Simulation summary

Q: What does HSE06 give for Ge_Si–V_O in alpha-quartz SiO2 (space group P3221) (charge -1, spin 1/2, about C1 symmetry, nucleus: O with 2 Si at 1.60 to 1.65 Å, 3.67 Å from the atom with the most spin) (remark: a lower, rearranged state exists)?
A: The principal ¹⁷O hyperfine value (smallest in size) is -31.9 MHz, the principal ¹⁷O hyperfine value (middle in size) is -32.5 MHz, the principal ¹⁷O hyperfine value (largest in size) is -43.5 MHz and the core-polarization part of the isotropic ¹⁷O hyperfine coupling is 2.10 MHz.